crystal	space group	system	theory	E_strain [meV per atom]	mean biaxial stress (tension positive) [GPa]
Ni3CoSi4	Pmc2_1	+2.4% biaxial strain in (001), no Poisson relaxation	SevenNet-l3i5 (machine-learned potential)	14.39	7.457